Simulation summary

compound & symmetry & functional & result \\
\hline
tetragonal NbNi$_{2}$Si$_{2}$ & P4/mbm & PET-OMat-S (machine-learned potential) & Hill shear modulus 73.50 GPa; E$_{VRH}$ 194.7 GPa; elastic modulus C$_{11}$ 348.6 GPa; elastic modulus C$_{12}$ 121.7 GPa; elastic modulus C$_{13}$ 104.4 GPa; elastic modulus C$_{33}$ 309.2 GPa \\
La2Co3AgSi4 & C222 & SevenNet-0 (machine-learned potential) & Hill shear modulus 34.82 GPa; E$_{VRH}$ 94.75 GPa; highest Γ-point phonon frequency of the simulation cell 354.9 cm^-1; ν$_{VRH}$ 0.360; isotropic aggregate V$_{P}$ 4.928 km s⁻¹; transverse elastic wave velocity in the polycrystal 2.303 km s⁻¹ \\
TiNiGe half-Heusler & - & PET-OMAD-S (machine-learned potential) & Hill shear modulus 82.61 GPa; E$_{VRH}$ 209.2 GPa; elastic modulus C$_{11}$ 249.9 GPa; elastic modulus C$_{12}$ 98.46 GPa; elastic modulus C$_{44}$ 87.57 GPa; highest Γ-point phonon frequency of the simulation cell 298.6 cm^-1 \\
trigonal InGa$_{4}$BP$_{6}$ & P3m1 & GFN1-xTB (tight binding) & Hill shear modulus 35.68 GPa; E$_{VRH}$ 93.04 GPa; elastic modulus C$_{11}$ 122.2 GPa; elastic modulus C$_{12}$ 59.30 GPa; elastic modulus C$_{13}$ 46.67 GPa; elastic modulus C$_{33}$ 164.5 GPa \\
rhombohedral Ge$_{5}$S$_{2}$Se$_{2}$Te & R3m & PET-OMat-S (machine-learned potential) & Hill shear modulus 20.22 GPa; E$_{VRH}$ 50.94 GPa; elastic modulus C$_{11}$ 80.22 GPa; elastic modulus C$_{12}$ 24.77 GPa; elastic modulus C$_{13}$ 25.44 GPa; elastic modulus C$_{33}$ 34.32 GPa \\
GaGeO3 & P-31m & SevenNet-0 (machine-learned potential) & Hill shear modulus 39.89 GPa; E$_{VRH}$ 106.3 GPa; elastic modulus C$_{11}$ 213.2 GPa; elastic modulus C$_{12}$ 85.97 GPa; elastic modulus C$_{13}$ 58.06 GPa; elastic modulus C$_{33}$ 145.5 GPa \\
rhombohedral K$_{4}$SeTe & R-3m & DFT-PBEsol & Hill shear modulus 7.60 GPa; E$_{VRH}$ 19.63 GPa; elastic modulus C$_{11}$ 25.14 GPa; elastic modulus C$_{12}$ 10.72 GPa; elastic modulus C$_{13}$ 10.91 GPa; elastic modulus C$_{33}$ 25.69 GPa \\
tetragonal Mg$_{2}$SiGeAs$_{4}$ & I-4 & PET-OMAD-S (machine-learned potential) & Hill shear modulus 24.91 GPa; E$_{VRH}$ 65.25 GPa; highest Γ-point phonon frequency of the simulation cell 377.8 cm^-1; E$_{mix}$ (ref. MgSiAs$_{2}$ and MgGeAs$_{2}$, both I-42d) -0.321 meV/atom; ν$_{VRH}$ 0.310; isotropic aggregate V$_{P}$ 4.824 km s⁻¹ \\